First-principles data

Compound  System  Theory  Remark  Most negative segregation energy among the sites, from the most stable site in bulk Rh (negative = attractive) [eV]
F at the Σ9 symmetric tilt GB in fcc Rh with boundary plane (221) and tilt axis [1-10]  number of solute atoms per unit GB area = 1.15 nm⁻²  RPBE  the same calculation in r2SCAN missed its lab check  -1.15